DFT results

According to r2SCAN, CoCrLi2S4 (C2/m) has an E_form of -1.07 eV atom⁻¹.

At the r2SCAN level, Ir2Y4Zn (R-3m) shows a minimum Y–Ir interatomic distance of 2.91 Å and a minimum Y–Zn interatomic distance of 3.01 Å.

According to r2SCAN, Ba2GaPPd6 (R-3m) has a plasma energy of 0.82 eV, a root mean square (RMS) electron velocity on the Fermi surface of 2.25 ×10⁵ m/s, an electrical resistivity times electron MFP of 199 ×10⁻¹⁶ Ω m², a minimum plasma frequency of 0.71 eV, a plasma frequency along the direction where it is highest of 0.88 eV and a figure of merit ρλ along the optimal transport axis of 181 ×10⁻¹⁶ Ω m².

According to r2SCAN, CSb6Ti10 (P-31m) has a N(E_F) with SOC of 0.55 per eV per atom.

At the r2SCAN + SOC level, ThPa2O7 (R-3m) shows a valence-band spin splitting of 0.00 meV, a linear-in-k valence-band spin-splitting parameter of 0.00 eV Å, a CB spin splitting of 0.00 meV and a coefficient α of the linear-in-k spin splitting in the conduction band of 0.00 eV Å.

At the r2SCAN level, ordered Ba0.5Sr1.5Mg (P4mm) shows an E_form of -0.03 eV atom⁻¹.

At the r2SCAN level, LaAlMoO6 (P312) shows an electron effective mass m* of 1.50 m_e.

According to r2SCAN, Ni2ScZn3 (P6/mmm) has a shear modulus of elasticity of 58.0 GPa, a Young's modulus E of 151 GPa, a Poisson's ratio ν of 0.30, a volumetric mass density of 7.03 g/cm3, a bulk modulus of 128 GPa and a Ranganathan–Ostoja-Starzewski anisotropy index of 0.05.

According to r2SCAN, CoIn4La (Pmma) has a minimum Co–In interatomic distance of 2.55 Å and a minimum La–Co interatomic distance of 3.06 Å.

At the r2SCAN+rVV10 level, FrLiMgTe2 (I-4m2) shows a minimum Li–Te interatomic distance of 2.81 Å, a minimum Mg–Te interatomic distance of 2.81 Å and a minimum Fr–Te interatomic distance of 4.04 Å.

According to r2SCAN, NiSi2YZn (I-4m2) has a bulk modulus B_0 of 125 GPa.

According to r2SCAN+rVV10, MgPtSr2 (R3m) has an average net Bader charge per Sr atom of 0.97 e, an average net Bader charge per Mg atom of 1.11 e and an average net Bader charge per Pt atom of -3.06 e.